| Compound | Space group | Method | Remark | Enthalpy of formation [eV/atom] |
|---|---|---|---|---|
| orthorhombic RuFePd2Sr2Ge4 | No. 21 | DFT (r2SCAN) | doubtful | -0.56 |
| rhombohedral CdGa2Te4 (cadmium gallium telluride) | No. 166 | r2SCAN+D3(BJ) | - | -0.36 |
| Ca4MgZnO6 | C2/m | DFT (LDA) | doubtful: it includes the strain energy of another functional's geometry | -2.93 |
| Cs3Ag3Sb2 | R-3m | OFR2 | - | -0.38 |
| LiSn2Cl5 | P1 | SevenNet-0 (machine-learned potential) | - | -1.27 |
| GaSb2BAs4 | P3m1 | PET-OMAD-S (machine-learned potential) | - | 0.23 |
| In3BN2As2 | Cm | DFT (r2SCAN) | - | -0.02 |
| orthorhombic V2TiWC4 | No. 25 | DFT-PBEsol | - | -0.16 |
| tetragonal YBaNO | No. 123 | BLYP | - | -2.11 |
| Hf2MoN3 | Immm | PET-OMat-S (machine-learned potential) | - | -1.32 |
| rhombohedral Ba2TeI2 | No. 166 | RPA@r2SCAN | - | -2.15 |
| orthorhombic TiCd2Se2S2 | No. 42 | hybrid DFT (HSE06) | - | -0.92 |
| RbLi2As | R-3m | PET-MAD-S 1.6 (machine-learned potential) | - | -0.71 |
| trigonal Zr2VS6 | No. 162 | DFT (LDA) | doubtful: it includes the strain energy of another functional's geometry | -1.37 |
| orthorhombic GaInCu2Se2S2 | No. 42 | AM05 | doubtful: it includes the strain energy of another functional's geometry | -0.46 |
| trigonal Nb2Li2Se3S | No. 156 | DFT (r2SCAN) | - | -1.31 |